Simulation summary

one Mo atom adsorbed on the W(110) slab with an applied equibiaxial tensile strain of 3% / r2SCAN+rVV10 / distance to the nearest W atom (at its lowest site) 2.44 Å / height above the clean surface's outermost atom (at its lowest site) 1.79 Å / Bader charge (at its lowest site) -0.13 e / magnitude of its Hirshfeld spin moment (at its lowest site) 0.00 μB
Ge(100) 2×1 with both atoms of every dimer bearing one Cl, etch step (*Ge)2(*GeCl)GeCl + HCl(g) → (*Ge)(*GeCl)GeCl2 + *GeH (HCl breaking the Ge-Ge back bond), 1.28 nm² cell / RPBE//r2SCAN+rVV10 (remark: not checked against measurements) / adsorption energy before reaction (negative if bound) 0.07 eV / reaction energy (from the separated reactants to the product) 1.07 eV